First-principles data

DFT-HSE06 predicts that Bi on Hf's site in monoclinic HfO2 in P21/c (net spin 0 μB at charge +1 and 1 μB at charge 0) (remark: one charge is never the lowest (negative U)) has a mass-weighted displacement ΔQ between the charge states (+1/0) of 1.58 amu^½ Å and a largest displacement of an atom between the charge states (+1/0) of 0.13 Å.
DFT-HSE06 predicts that interstitial Ti in 4H-SiC in P63mc (net spin 0 μB at charge +4 and 1 μB at charge +3) (remark: an unsure charge correction) has a mass-weighted displacement ΔQ between the charge states (+4/+3) of 1.17 amu^½ Å and a largest displacement of an atom between the charge states (+4/+3) of 0.12 Å.
DFT-r2SCAN gives an oxygen–silicon divacancy in alpha-quartz silica in P3$_{2}$21, #154 (total magnetic moment 1 μB for q = -1 and 0 μB for q = -2) (remark: it has rearranged away from the named sites) a mass-weighted displacement ΔQ between the charge states (-1/-2) of 2.48 amu^½ Å and a largest displacement of an atom between the charge states (-1/-2) of 0.32 Å.
DFT-r2SCAN gives a substitutional Fe impurity at the Al site in alpha-alumina (total magnetic moment 3 μB for q = +2 and 2 μB for q = +1) a mass-weighted displacement ΔQ between the charge states (+2/+1) of 0.82 amu^½ Å and a largest displacement of an atom between the charge states (+2/+1) of 0.07 Å.